Computed values

underdense amorphous InGaZnO4 of density 5.53 g/cm³, O atom (bonded to 2 Ga and 1 Zn; 2.88 Å from the defect) at an O vacancy holding two H (charge 0; as two H on metals; the missing O was bonded to 1 In and 2 Ga; nearest metals Ga at 1.6 Å, In at 2.2 Å, Ga at 2.5 Å, Zn at 2.9 Å and Ga at 3.6 Å) | r2SCAN (remark: not checked against measurements; a learned potential made the glass; with the core hole its sign may differ) | initial-state O 1s binding energy relative to the average for oxygen in the defect-free film: 0.27 eV | O 1s binding energy shift without final-state effects, relative to the same atom in the absence of the defect: -0.04 eV